GeSi₅ in P2/m, at p = 1 GPa by SevenNet-0 (machine-learned potential) → min. optical phonon freq. at Γ (imag. as negative) 89.30 cm⁻¹
ZnIn in P-6m2 by CHGNet 0.3.0 (machine-learned potential) → min. optical phonon freq. at Γ (imag. as negative) 43.59 cm⁻¹
Sn₆Cu₅Au in C2/m by SevenNet-l3i5 (machine-learned potential) → min. optical phonon freq. at Γ (imag. as negative) 22.54 cm⁻¹
SrSbP in P4/nmm by PBEsol → min. optical phonon freq. at Γ (imag. as negative) -75.86 cm⁻¹
B₂Te₅ in I4/m by PET-OMAD-S (machine-learned potential) → min. optical phonon freq. at Γ (imag. as negative) 78.80 cm⁻¹
InCuSe₂ in P4̄m2, under biaxial strain of -2% in the (001) plane by PET-OMat-S (machine-learned potential) → min. optical phonon freq. at Γ (imag. as negative) 48.38 cm⁻¹
wurtzite ZnS, under uniaxial strain of +2.4% in the [112̄0] direction by PW91 → min. optical phonon freq. at Γ (imag. as negative) 67.79 cm⁻¹
NbPtS2Se2 in P3m1 by rev-vdW-DF2 → min. optical phonon freq. at Γ (imag. as negative) 31.59 cm⁻¹